Within r²SCAN, HfRh7As2 (space group I4/mmm) is found to have a lightness (L*) of 80, a CIELAB a* (+ red, − green) of 1, a b* coordinate in CIELAB colour space of 2 and a CIELAB chroma C* of 2.